Calculated properties

According to r2SCAN, TaCoIrZn (F-43m) has a reflectance (450 nm) of 50 %, a reflectance (550 nm) of 49 %, a reflectance (633 nm) of 48 % and a reflectance (650 nm) of 48 %.
At the r2SCAN level, BaIr2AsP (I4mm) shows a reflectance (450 nm) of 34 %, a reflectance (550 nm) of 37 %, a reflectance (633 nm) of 40 % and a reflectance (650 nm) of 41 %.